First-principles data

At the optB88-vdW level, an I atom occupying a Br lattice site in hexagonal ruthenium(III) bromide (P6$_{3}$/mcm) (1 in every 18 substituted) shows a density of electronic states g(E) within roughly 0.4 eV on either side of the Fermi level of 0.616 states/eV per atom. At the PET-MAD-S 1.6+D3(BJ) (machine-learned potential) level, the (11-20) surface of BaCaF4 (R-3m) (8.3 Å film) shows a γ$_{surf}$ of 0.54 J m⁻². According to r2SCAN+D3(BJ), a neutral vacancy on the Sb sublattice in monoclinic magnesium antimonide (C2/m) (biaxially strained by -2% in the (10$\bar{1}$0) plane, supercell of 30 atoms, magnesium-rich) (remark: doubtful: it includes the strain energy of another functional's geometry) has a ΔE$_{f}$ of 1.79 eV. According to DFT-LDA, a Bi atom occupying a Si lattice site (site 4 of 4) in monoclinic Ti$_{3}$PdSi$_{4}$ (Pm) (with 25% bismuth) has a density of electronic states g(E) within roughly 0.4 eV on either side of the Fermi level of 0.544 states/eV per atom. At the DFT-LDA level, monoclinic Te$_{5}$Se (C2) shows a mixing enthalpy (reference states: Se and Te, both in space group P3121) of 5.056 meV per atom. According to GGA-PBEsol, MgCdZn2O4 (Amm2) has a polycrystalline longitudinal elastic wave velocity v$_{l}$ of 5.405 km s⁻¹, a v$_{t}$ (polycrystal) of 2.300 km s⁻¹ and a Debye characteristic temperature from elastic data of 325.4 K. According to r²SCAN, KO3Br (R3m) has an average electron effective mass of 0.68 m₀. According to r²SCAN, a B atom occupying a N lattice site (next to 6 Ti) in trigonal Ti$_{2}$ZrCN$_{2}$ (P3m1) (with 12.5% boron) has a density of electronic states g(E) within roughly 0.4 eV on either side of the Fermi level of 0.303 states/eV per atom. At the r2SCAN+D4 level, cubic ZnSb$_{2}$ (Pa$\bar{3}$) shows a density of electronic states g(E) within roughly 0.4 eV on either side of the Fermi level of 0.504 states/eV per atom. According to optB88-vdW, a sheet of TiS2 (P-3m1) (3 layers) has a WF of 5.89 eV. At the MS2 level, a neutral vacancy on the Hf sublattice in rhombohedral TiHfCN (R3m) (28-site supercell) shows a density of electronic states g(E) within roughly 0.4 eV on either side of the Fermi level of 0.197 states/eV per atom. At the GGA-PBEsol level, a neutral vacancy on the Zr sublattice in trigonal ZrTa$_{2}$C$_{3}$ (P$\bar{3}$m1) (pure-element reservoirs, 24-atom supercell) shows a ΔE$_{f}$ of 6.41 eV.